Computed values

## Ba7In2Se6F8 [C2/m]
DFT (r2SCAN) results
DOS effective mass md* of the conduction band: 0.59 m_e
effective density of states in the conduction band at 300 K: 1.1e+19 per cm³
energy separation to the next conduction band: 0.47 eV
hole effective mass mh*: 1.5 m_e
effective hole mass for density of states calculations: 2.5 m_e
valence-band effective DOS at 300 K: 1e+20 per cm³

## Mg3MnNi8 [R3m, #160]
DFT (r2SCAN) results
shear modulus: 72.9 GPa
elastic modulus: 187 GPa
Poisson's coefficient ν: 0.28
D_calc: 6.55 g cm⁻³
B: 143 GPa
elastic anisotropy index Aᵁ: 0.16